DFT results

Compound; Symmetry; Case; Functional; Remark; Result
bare W(110); -; reaction Mo(C6H6)2 → C12H11Mo* + H* (by C-H scission), 1.13 nm² cell; RPBE//r²SCAN+rVV10; "r2SCAN+rVV10 missed its lab check on barriers; crowded by its periodic images; the adsorbed molecule has a nearly broken bond"; activation energy from the adsorbed state 1.21 eV
bare WC(0001), ending in W; -; HfCl4 adsorbed, slab cell with a surface area of 0.88 nm²; transition-state theory on optB88-vdW//r²SCAN+rVV10; "not checked against measurements; a lower, reacted state exists; the adsorbed molecule has a nearly broken bond"; "Arrhenius activation energy for molecular desorption (250 °C) 2.24 eV; 150 °C rate constant for desorption as the intact molecule, as log10(k/s⁻¹) -9.3; 250 °C rate constant for desorption as the intact molecule, as log10(k/s⁻¹) -4.2; 350 °C rate constant for desorption as the intact molecule, as log10(k/s⁻¹) -0.7; 450 °C rate constant for desorption as the intact molecule, as log10(k/s⁻¹) 1.7"
the gas-phase dissociative electron attachment e⁻ + SnMe(vinyl) → SnMe + C2H3⁻; -; -; CCSD(T)//ωB97X-D3(BJ); not checked against measurements; Eth (thermochemical, 0 K) 2.13 eV
osmium (Os); P63/mmc, hexagonal; freestanding NW (wire axis ∥ [10-10], D = 0.87 nm), 20 atoms per period; RPBE on rescaled r²SCAN geometries; this method missed its lab check on elements' work functions; workfunction ϕ 4.58 eV
antipolar o-Hf0.5Zr0.5O2 (100) film (Pbca, freestanding, 4 cation layers thick); -; Miller indices referred to a 10.0 × 5.2 × 5.1 Å cell, alternating Hf and Zr planes, clean surface; r²SCAN+rVV10; not checked against measurements; "surface formation energy (mean of both faces) 2.23 J/m2; ΔE vs. bulk monoclinic (P21/c) 942.3 meV per cation; bulk energy difference ΔE, parent phase minus monoclinic (P21/c) phase 21.6 meV per cation; abs. face-to-face vacuum-level offset 0.00 eV"
aqueous cleavage of the Sn-O bond of Sn(OH)3-OSi(OH)3 (a cluster model of a silicate of Sn) by water; -; 3 extra explicit H2O, pure water, hydrolysis reaction; ωB97M-V/SMD//B3LYP-D4; "this method missed its lab check; rough, as its top isn't a saddle; the metal has fewer neighbors than in many solids, so may react far more easily than its film; the metal may hold too few waters; ωB97M-V's barriers on metals are below measured ones; forms with a further bridge, which can be much lower, were left out"; "ΔG‡(25 °C, largest rise from reactants or any earlier minimum) 45.8 kJ mol⁻¹; lg(k/s⁻¹) per bond from Eyring theory in pure H2O at 25 °C 4.8"
elementary step Si(CH3)2* + * → SiCH3* + CH3* on Co(0001); -; -; optB88-vdW//rev-vdW-DF2; not checked against measurements; ΔE_rxn (species adsorbed separately) -0.07 eV
an SnS-type monolayer of GeS; -; at +2% strain along the zigzag axis with the other axis held, in a form with the cell's two metals shifted opposite ways, on the polar form's lattice; r²SCAN; not checked against measurements; relative energy (polar phase set to zero) 238.53 meV per 4-atom cell
HF-induced splitting of the Si–N bond in a water-solvated silicon nitride cluster (Si(OH)3-NHSiF3); -; microsolvated by 3 extra waters, 1 mol/L etchant, associative route; r²SCAN-D4/SMD//B3LYP-D4; this method missed its lab check; "Gibbs free energy of the reactant complex relative to the separated reactants at 25 °C 11.6 kJ mol⁻¹; ΔG(separated reactants → TS1) for Si-F formation with 2 H transfers at 25 °C 48.8 kJ mol⁻¹; relative Gibbs energy of intermediate 1 (adduct, 25 °C, separated reactants = 0) 13.1 kJ mol⁻¹; Gibbs free energy of the second transition state (H transfer) relative to the separated reactants at 25 °C 30.3 kJ mol⁻¹; G_rel of intermediate 2 (adduct, 25 °C, reference: reactants at infinite separation) 7.1 kJ mol⁻¹; G_rel of the product complex (25 °C, reference: infinitely separated reactants) -34.0 kJ mol⁻¹"
a-InGaO (In:Ga = 1:2); -; "O atom (neighbours Ga at 1.84 Å (which has 4 O), Ga at 1.93 Å (4 O), Ga at 1.95 Å (4 O); 2.48 Å from the defect) at an O vacancy (charge +1; the missing O was bonded to 1 In and 2 Ga; nearest metals In at 1.9 Å, Ga at 1.9 Å, Ga at 2.3 Å, Ga at 3.1 Å and Ga at 3.7 Å)"; r²SCAN; "not checked against measurements; a learned potential made the glass; this form is never the stable one in HSE06"; "one-third of the trace of the ¹⁷O hyperfine tensor -81.0 MHz; ¹⁷O hyperfine coupling Axx (smallest-magnitude principal value) -72.0 MHz; ¹⁷O hyperfine coupling Ayy (intermediate-magnitude principal value) -73.0 MHz; largest-magnitude principal value of the ¹⁷O hyperfine tensor -98.0 MHz"
single NH3 molecule on a suspended graphene membrane with one hydrogen-passivated pore (six atoms of one ring removed, 6 edge sites, one H per site); -; translocation transition state; r²SCAN+rVV10; -; "perpendicular distance d of the centre of mass from the sheet's central plane 0.12 angstrom; radial distance of the mass center from the surface normal through the defect center 0.04 angstrom; acute angle between the line from the molecule's N to the mean of its H and the sheet's normal 52 degrees; molecular Bader charge 0.03 e; shortest contact distance d_min from N in the molecule to H in the sheet 1.85 angstrom; shortest distance from the molecule's H to the sheet's H 1.48 Å"
loss of C2H4 from gas-phase W(C2H4)(CO)5⁺ to form W(CO)5⁺; -; -; ωB97M-V//ωB97X-D3(BJ); "not checked against measurements; far from the other functionals"; dissociation energy D_0 1.86 eV
the gas-phase dissociative ionization e⁻ + StBu → tBu⁺ + S + 2 e⁻; -; parent molecule: tert-butanethiyl radical; PBE0-D3(BJ)//ωB97X-D3(BJ); not checked against measurements; Eth (thermochemical, 0 K) 9.64 eV
molybdenite (molybdenum(IV) sulfide); P63/mmc, hexagonal; La on the Mo site (La_Mo); HSE; "a charge may not be stable; not checked against measurements"; lowest stable charge state q -3 e
the aqueous cleavage of the W-O bond of WO2(OH)-OWO2OH (a cluster model of WO3) by H3PO4; -; 3 further explicit waters, etchant at 1 mol/L, a path on which the metal first binds the new group; LC-ωPBE-D3(BJ)/SMD//B3LYP-D4; "this method missed its lab check; rough, as its top isn't a saddle; the metal has fewer neighbors than in many solids, so may react far more easily than its film; the metal may hold too few waters; ωB97M-V's barriers on metals are below measured ones; forms with a further bridge, which can be much lower, were left out"; "ΔG‡(25 °C, largest rise from reactants or any earlier minimum) 35.7 kJ mol⁻¹; per-bond log10 TST rate (rate in s⁻¹) for 1 M etchant at T = 25 °C 6.5"
Mn on the Ru site at the coincidence interface between RuAl(110) and N-terminated TiN(111); -; 1.64 nm² of interface per solute atom, surface cell ratio 13:21, relative rotation 11.3°, residual TiN strain 1.7% / -1.2%; GGA-PBEsol; "the same calculation in r2SCAN missed its lab check; an idealized interface, with no sites tried inside the TiN"; free-surface minus interface segregation energy per solute atom (Rice-Wang, negative = embrittling), with the solute on the TiN fracture surface -0.21 eV
orthorhombic PtSi; Pnma; -; GGA-PBEsol; "not checked against measurements; the phonons aren't converged; the lattice has imaginary phonons at 295 K in one or more functionals"; "(ρ₀λ)_a, constant mean free path 16.0 ×10⁻¹⁶ Ω m²; ρλ along the b axis at constant λ 16.8 ×10⁻¹⁶ Ω m²; c-axis ρ₀λ figure of merit in the constant-mean-free-path approximation 18.9 ×10⁻¹⁶ Ω m²; product of bulk resistivity and electron mean free path, averaged over current directions, with constant mean free path 17.2 ×10⁻¹⁶ Ω m²"
HfF4(-111) surface; -; ligand transfer F* + Hhfac → hfac* + HF, which hands hfac to a top Hf atom (originally bonded to 6 F), A = 1.78 nm² per surface cell; r²SCAN+rVV10; -; "q_Bader(Hf, reacting atom) at the TS 2.90 e; q_Bader(F, reacting atom) at the TS -0.73 e; q_Bader(H, reacting atom) at the TS 0.69 e"
the gas-phase dissociative electron attachment e⁻ + SiMe2(CF3) → SiMe(CF3)⁻ + CH3; -; -; CCSD(T)//ωB97X-D3(BJ); not checked against measurements; Eth (thermochemical, 0 K) 1.29 eV
La-doped zinc-blende Al0.83Sc0.17N (16.7% of cations replaced); -; σ = 0, single SQS configuration, Al32Sc8La8N48; r²SCAN+rVV10; not checked against measurements; a-axis lattice parameter 4.636 angstrom
bond scission of adsorbed SiF3CH3 that gives CH3* and SiF3* on Si-terminated WSi2(112) with the tetragonal crystal structure; -; -; rev-vdW-DF2; -; "C-Si bond length in the transition state (breaking bond) 2.23 angstrom; ν_imag of the transition state (magnitude, slab frozen) 388 1/cm; Q_ads^TS (Bader, net) -0.32 e; ZPE difference between transition state and initial state -0.05 eV"
non-polar orthorhombic (Pbcn) HfO2 with Zr on 25% of the cation sites, with the dopants filling adjacent cation planes in turn, normal to the polar phase's b axis; -; stress-free, Hf24Zr8O64 cell; DFT-LDA; not checked against measurements; ΔE vs. Pca2_1 133.6 meV per formula unit
β-silicon nitride; -; N vacancy (V_N), charge -2, spin 1/2, on the N site with 3 Si at a mean 1.74 Å, about Cs symmetry, nucleus: Si with 4 N at 1.70 to 1.75 Å, 3.23 Å from the atom with the most spin; PBEsol on HSE06 geometries; -; ∫(ρ↑ − ρ↓) dV over the atom's Voronoi cell 0.019 electrons
missing O atom near the interface of amorphous Al2O3 with amorphous InGaZnO4; -; 2.4 Å deep in the a-InGaZnO4 layer measured from interface 1, bonded to 2 Ga and 1 Zn; HSE; one site in one model; "total spin moment in charge state +1 1 μ_B; shortest Ga-Zn internuclear distance across the vacancy with the defect in charge state +1 2.95 angstrom; maximum on-site spin moment from Hirshfeld partitioning, on Ga, charge state +1 0.29 μ_B"